Calculations on H in an interstitial position complexed with substitutional Ti on the Hf site in ferroelectric orthorhombic HfO2 (charge -2, spin 1/2, about C1 symmetry, nucleus: O with 2 Hf at 2.05 to 2.07 Å, 1 Ti at 2.08 Å and 1 H at 2.34 Å, 2.08 Å from the atom with the most spin) with r2SCAN on HSE06 geometries (remark: the electron may be partly the host's own; in a test radical the isotropic part was over 25% off the all-electron value) yield a ¹⁷O Fermi contact term of 3.40 MHz and an anisotropic ¹⁷O hyperfine coupling constant b (A∥ = a + 2b) of -1.17 MHz.